r²SCAN+rVV10 run on ordered Cd0.8Zn0.2S0.8Se0.2 (space group R3m) finished: theoretical minimum direct band gap = 1.533 eV
r2SCAN run on TiFeB2 (space group Amm2) finished: total magnetic moment per atom = 0.50 μB/atom
r2SCAN run on ScTaAu8 (space group P4/m) finished: enthalpy of formation = -0.31 eV per atom
r2SCAN run on D022 VAl3 (space group I4/mmm), -0.5% biaxial strain in the (110) plane finished: εzz (z normal to the (110) plane) = 0.121 %
LDA (VWN) run on B2 VRu (space group Pm-3m) finished: DOS within ~0.4 eV of EF = 1.669 states/eV per atom
HSE06 run on Ti2VNi (space group P4/mmm) finished: elastic modulus C44 = 56.45 GPa
r2SCAN run on LiCuAl2S4 (space group I-4), on the lattice of LiCuAl2Se4 finished: lowest zone-centre optic mode frequency (negative when imaginary) = 59.67 cm-1, mean electronic dielectric constant ε∞ = 4.770, long-wavelength refractive index n∞ averaged over polarisation directions = 2.184, Δn (ne − no) = -0.014
SCAN+rVV10 run on La2PdCu3 (space group Pmm2) finished: DOS within ~0.2 eV of EF = 0.642 states/eV per atom
rVV10 run on BiSbTe3 (space group P2/m), at a pressure of 1.5 GPa finished: lowest zone-centre optic mode frequency (negative when imaginary) = 36.94 cm-1
r2SCAN run on In3Al2N2P3 (space group R3m) finished: V/N = 19.3 Å^3/atom
HSE06 run on Sc2Ru4BCSi2 (space group Amm2), lattice parameters set to Sc2Co4BCSi2 values finished: DOS within ~0.2 eV of EF = 0.372 states/eV per atom
r2SCAN run on NaHf2N3 (space group P-3m1), +1% biaxial strain parallel to (0001), zero out-of-plane strain finished: strain energy = 3.928 meV atom⁻¹, direction-averaged in-plane stress σip (positive for tension) = 4.898 GPa